DFT results

compound; symmetry; system; method; remark; relative lowering of the 300 K lattice thermal conductivity [%]; 1/κ_defective − 1/κ_pristine at 300 K [m K/kW]
sapphire (alumina); -; scandium-for-aluminum substitution, defect charge -1, spin moment 1 μB, n_def = 1×10²⁰ cm⁻³, scattering by free carriers excluded, direction-averaged; r2SCAN + T-matrix and Boltzmann transport; "this method missed its lab check on dopants that give free carriers; the defect's scattering is probably a little low; leaves out scattering by the defect's spin or reorientation"; 16; 4.7
indium gallium zinc oxide; R3m, No. 160; sodium-for-indium substitution, ordered structure, neutral defects, concentration 1 × 10²⁰ cm⁻³, directionally averaged; HSE06 (partly with r2SCAN force constants) + T-matrix and Boltzmann transport; "the same calculation in r2SCAN missed its lab check; the real, disordered material conducts heat much less well; probably a little high, from the phonon mesh"; 32; 19
corundum-type gallium oxide; -; chlorine-for-oxygen substitution, defect charge +1, conc. 1E20 cm-3, w/o free-carrier scattering, directional avg.; r2SCAN + T-matrix and Boltzmann transport; "this method missed its lab check on dopants that give free carriers; the defect's scattering is probably a little low"; 9.0; 6.1
monoclinic ZrO2; P21/c; interstitial Ni, charge +2, no free-carrier scattering, 1e20 defects/cm³, averaged over directions; HSE06 (partly with r2SCAN force constants) + T-matrix and Boltzmann transport; "the same calculation in r2SCAN missed its lab check on dopants that give free carriers; the defect's scattering is probably a little low; the host's anharmonic force constants fit less well than usual"; 12; 12
carbon; Fd-3m, No. 227; substitutional magnesium, neutral charge state, spin moment 2 μB, defect density 1×10²⁰ cm⁻³; r2SCAN + T-matrix and Boltzmann transport; "this method missed its lab check; leaves out scattering by the defect's spin or reorientation; rough, as its spin state depends on the k-points; rough, as a distortion around the defect is nearly unstable; sensitive to a small gap between the defect's levels"; 88; 3.3
wurtzite aluminum nitride; P6_3mc, No. 186; gold interstitial, defect charge +1, conc. 1E20 cm-3, w/o free-carrier scattering, directional avg.; PBEsol (partly with r2SCAN force constants) + T-matrix and Boltzmann transport; "the same calculation in r2SCAN missed its lab check on dopants that give free carriers; the defect's scattering is probably a little low; rough, as an atom is too loosely held to be harmonic"; 76; 10
MgO; Fm-3m; interstitial P, charge -1, no free-carrier scattering, 1e20 defects/cm³; HSE06 (partly with r2SCAN force constants) + T-matrix and Boltzmann transport; "the same calculation in r2SCAN missed its lab check on dopants that give free carriers; the defect's scattering is probably a little low"; 42; 13
c-silicon; -; boron interstitial, q = -1, defect density 1×10²⁰ cm⁻³, without phonon-carrier scattering; HSE06 (partly with r2SCAN force constants) + T-matrix and Boltzmann transport; "the same calculation in r2SCAN missed its lab check on dopants that give free carriers; rough, as its electronic state depends on the k-points"; 54; 6.8
rutile tin dioxide; P4_2/mnm, No. 136; selenium-for-oxygen substitution, 1 x 10^20 uncharged defects per cm³, selenium relaxed away from the ideal site, mean over crystal directions; HSE06 (partly with r2SCAN force constants) + T-matrix and Boltzmann transport; the same calculation in r2SCAN missed its lab check; 31; 9.5